1. K2NiF4-type Ca2SiO4, Fe-for-Ca substitution (FeCa): HSE06 hybrid DFT E(0/+1) - E_VBM 2.01 eV, E_CBM - E(0/+1) 4.12 eV, E(-1/0) - E_VBM 4.62 eV, E_CBM - E(-1/0) 1.50 eV, E(-2/-1) - E_VBM 6.11 eV, E_CBM - E(-2/-1) 0.01 eV
2. Nb2MoO8 (P1), Fe on Nb's site, site 1a at 0.37 0.13 0.26: HSE06 hybrid DFT (remark: further charges may be stable) E(-1/+1) - E_VBM 0.64 eV, E_CBM - E(-1/+1) 2.65 eV, E(-2/-1) - E_VBM 1.37 eV, E_CBM - E(-2/-1) 1.92 eV
3. CdInPSe (R3m), Sn-for-In substitution (SnIn): HSE06 hybrid DFT E(0/+1) - E_VBM 1.35 eV, E_CBM - E(0/+1) 0.01 eV
4. SnTe3O8 (Ia-3), Te-on-Sn antisite defect (TeSn): HSE06 hybrid DFT (remark: further charges may be stable) E(0/+2) - E_VBM 2.31 eV, E_CBM - E(0/+2) 2.34 eV
5. KF·2H2O (Pmc21), F vacancy (VF): HSE06 hybrid DFT E(-1/+1) - E_VBM 5.74 eV, E_CBM - E(-1/+1) 1.53 eV
6. KTaS5 (P21/c), N-for-S substitution (NS), 4e site (0.11, 0.73, 0.74): HSE06 hybrid DFT E(0/+1) - E_VBM 0.56 eV, E_CBM - E(0/+1) 1.86 eV, E(-1/0) - E_VBM 0.96 eV, E_CBM - E(-1/0) 1.47 eV
7. 4H-SiC (P63mc), Ga-C pair (Ga_Si–C_i): HSE06 hybrid DFT E(0/+1) - E_VBM 1.57 eV, E_CBM - E(0/+1) 1.57 eV, E(-1/0) - E_VBM 2.04 eV, E_CBM - E(-1/0) 1.10 eV
8. NaCa2Si3O8(OH) (P-1), Mg on Na's site: r²SCAN with HSE06 band edges (remark: further charges may be stable) E(-1/+1) - E_VBM 6.11 eV, E_CBM - E(-1/+1) 0.65 eV
9. bixbyite In2O3, Mg-N pair (MgIn–NO): PBE0 (remark: the host may rearrange around Mg_In–N_O(+4)) E(+2/+4) - E_VBM 1.38 eV
10. PrOBr (P4/nmm), F-for-O substitution (FO): HSE06 hybrid DFT (remark: further charges may be stable; 4f levels left out) E(-1/+1) - E_VBM 5.31 eV, E_CBM - E(-1/+1) 0.21 eV
11. tetragonal NaBH4 (P42/nmc), Si-for-B substitution (SiB): DD-RSH-CAM (remark: further charges may be stable) E(-1/+1) - E_VBM 6.72 eV, E_CBM - E(-1/+1) 3.22 eV
12. kesterite-type Cu2ZnSnSe4, Fe-for-Sn substitution (FeSn): HSE06 hybrid DFT (remark: further charges may be stable) E(-2/-1) - E_VBM 0.95 eV, E_CBM - E(-2/-1) 0.04 eV
13. Ba5SnTe6 (C2/m), Te self-interstitial (Te_i): r²SCAN+rVV10 with HSE06 band edges (remark: further charges may be stable) E(+2/+4) - E_VBM 0.31 eV, E_CBM - E(+2/+4) 1.99 eV, E(+1/+2) - E_VBM 0.60 eV, E_CBM - E(+1/+2) 1.70 eV, E(0/+1) - E_VBM 0.62 eV, E_CBM - E(0/+1) 1.68 eV
14. K2AuP (Cmcm), P vacancy (VP): HSE06 hybrid DFT E(0/+1) - E_VBM 1.46 eV, E_CBM - E(0/+1) 0.04 eV
15. zinc-blende CdS (F-43m), interstitial Ta: r²SCAN with HSE06 band edges (remark: further charges may be stable) E(+2/+3) - E_VBM 1.21 eV, E_CBM - E(+2/+3) 0.90 eV, E(+1/+2) - E_VBM 1.82 eV, E_CBM - E(+1/+2) 0.29 eV
16. ordered Hg0.5Cd0.5O (R-3m), Hg self-interstitial (Hg_i): HSE06 hybrid DFT (remark: further charges may be stable) E(0/+2) - E_VBM 1.36 eV, E_CBM - E(0/+2) 0.55 eV